DFT results

Calculations on La on Hf's site next to interstitial Cu in monoclinic HfO2 (P21/c) (charge -1, spin 1/2, about C1 symmetry) with r2SCAN on HSE06 geometries (remark: this charge is never the stable one) yield a summed spin population Σρ(Cu) of 0.27 electrons, a summed spin population Σρ(Hf) of 0.35 electrons, a summed spin population Σρ(La) of 0.00 electrons and a summed spin population Σρ(O) of 0.37 electrons.